Calculated properties

Compound & Symmetry & Method & Electron-phonon resistivity at room temperature along the direction of highest conductivity [uOhm cm] & Resistivity anisotropy ρ$_{max}$/ρ$_{min}$ & Ziman resistivity ρ$_{e}$-ph at T = 77 K [uOhm cm] & Temperature coefficient of resistivity (TCR) due to electron-phonon scattering at room temperature [% per K] & Drude scattering time τ at room temperature [fs] & Drude plasma frequency ω$_{p}$ from PBEsol [eV] \\
\hline
YAuSn & P63mc & PBEsol & 34.04 & 2.77 & 8.57 & 0.35 & 35.0 & 1.80 \\